Calculated properties

amorphous InGaZnO4, In atom (bonded to 6 O at 2.12 to 2.43 Å), defect-free, quenched sample 6 / HSE06 on r2SCAN geometries (remark: such values missed their lab check, which had only other elements; a learned potential made the glass; the sign means little, as η is near 1) / ¹¹⁵In quadrupolar coupling constant C_Q: -161 MHz